1. an adlayer of hfac on Al/Cu-terminated η2-CuAl(001) (axes b < c < a), 1.48 nm² cell, hfac: hexafluoroacetylacetonate: rev-vdW-DF2 (remark: not checked against measurements) integral formation energy per adsorbate at 2.7 nm⁻² coverage, vs. H₂O(g), CH₄(g), HF(g) and H₂(g) 7.30 eV